DFT results

Within r2SCAN, skutterudite Ge₁₂LaPt₄ is found to have a formation energy of -0.42 eV/atom.
trigonal BaIn₂LaSn₂ [#164] was studied in r2SCAN, where its absorption of a small sphere in water (400 to 700 nm) equals 12 μm²/μm³ and its absorption of a small sphere in water (700 to 1350 nm) equals 4.5 μm²/μm³.
Within r2SCAN, orthorhombic BaO₆Te₂ [#63] is found to have an elastic constant (C11) of 203 GPa, an elastic constant (C12) of 33.1 GPa, an elastic constant (C13) of 83.9 GPa, an elastic constant (C22) of 102 GPa, an elastic constant (C23) of 37.7 GPa and an elastic constant (C33) of 245 GPa.
Within r2SCAN, orthorhombic LaN₃Np [#74] is found to have a distance to the next valence band of its spin of 0.17 eV.